Computed values

Calculations on NF3 on the fluorinated (111) surface of bixbyite Y2O3 carrying 3.1 bridging F atoms per nm² (undissociated, 0.52 molecules/nm²) with r2SCAN+rVV10 (remark: at best metastable, as a reacted form is lower in r2SCAN+rVV10) yield a net Bader charge on the adsorbate of -0.02 e and a vacuum level shift on adsorption of -0.12 eV.

With rev-vdW-DF2, we obtain for Al(CH3)3 on Al-precovered Rh(211) (5.6 Al/nm²) (surface cell area 1.07 nm²) (remark: a pose with a barely broken bond is lower; an adsorbed state may be short-lived; it may split as it lands) a net Bader charge on the adsorbate of 0.50 e, a work function change on adsorption of -0.39 eV and a highest harmonic wavenumber of the adsorbate of 3009 cm-1.